Simulation summary

We ran MS-PBEl on FO3ScSr2 (P4/nmm) and found that its formation energy per atom is -3.25 eV/atom.
We ran mTASK on La2O6W (C2/m) (remark: doubtful) and found that its reciprocal of the direction-averaged inverse hole effective mass is 2.605 m_e.